First-principles data

At the r²SCAN with HSE06 band edges level, HfSi2 on SiGe(001) shows a Schottky barrier Φ_n of 0.730 eV and a Schottky barrier Φ_p of 0.304 eV.

At the r²SCAN+rVV10 level, Na(110) on BaO-ended BaZrO3(001) (cubic perovskite structure) (remark: this method failed a lab check: a work of adhesion's change between two substrates) shows a work of separation of 0.470 J m-2, a work of adhesion W_ad (at most 2γ_metal) of 0.473 J m-2 and an angle of contact of 36.8 deg.

According to r²SCAN+rVV10 with HSE06 band edges, cubic ZrO2(110) with a trigonal GeO2(10-10) overlayer has a valence band offset (film relative to the substrate) of -0.717 eV and a conduction band offset (film relative to the substrate) of -0.280 eV.

At the r²SCAN+rVV10 level, a film of KMgH3(110) on monoclinic Ga2O3(100) shows a work of separation of 0.895 J m-2, a shortest nearest-neighbour distance across the interface of 1.63 Å and an interface dipole Δ of -0.782 eV.

At the r²SCAN+rVV10 level, a film of Sb2Te(0001) on hexagonal NbN(10-11) shows a work of separation of 2.40 J m-2, a shortest nearest-neighbour distance across the interface of 2.79 Å and a Φ(film) − Φ(substrate) of 1.14 eV.

At the HSE06 with spin–orbit coupling level, the SiGe (59.375% Ge)/Ge heterojunction, (001) orientation, at the in-plane lattice constant of Ge shows a conduction band offset (second layer relative to the first layer) of 0.243 eV, a valence band offset (first layer relative to the second layer) of -0.238 eV, a calculated band gap E_g of the first layer of 0.710 eV and a calculated band gap E_g of the second layer of 0.716 eV.

At the r2SCAN level, BeHf on amorphous HfO2 (remark: a learned potential made the glass; this method failed a lab check: effective work function on HfO₂) shows an effective workfunction Φ_eff of 3.51 eV.

According to r²SCAN+rVV10, a film of Ni2Si(100) on Ti(0001) has a work of separation of 4.80 J m-2, a shortest nearest-neighbour distance across the interface of 2.32 Å and a Φ(film) − Φ(substrate) of -0.0883 eV.

According to HSE06 with spin–orbit coupling, the In0.9375Al0.0625As0.9375Sb0.0625/In0.4375Al0.5625As0.75Sb0.25 heterojunction, (001) orientation, at the in-plane lattice constant of GaSb has a conduction band offset (second layer relative to the first layer) of 0.671 eV, a valence band offset (first layer relative to the second layer) of 0.00408 eV, a calculated band gap E_g of the first layer of 0.298 eV and a calculated band gap E_g of the second layer of 0.973 eV.

According to r²SCAN+rVV10, a film of Ir(001) on polar orthorhombic hafnia-structured ZrO2(210) has an interfacial spacing d of 1.99 Å.

At the r²SCAN+rVV10 level, a film of LaTe(100) on Cu(100), coincidence cell 3 shows a work of separation of 1.60 J m-2, a shortest nearest-neighbour distance across the interface of 2.72 Å and a Φ(film) − Φ(substrate) of -1.71 eV.

At the r²SCAN+rVV10 with HSE06 band edges level, a δ-NbN(100) contact on BeO(10-10) (remark: this method failed a lab check: a barrier's change between two metals on one substrate) shows a Schottky barrier Φ_n of 4.50 eV and a Schottky barrier Φ_p of 5.09 eV.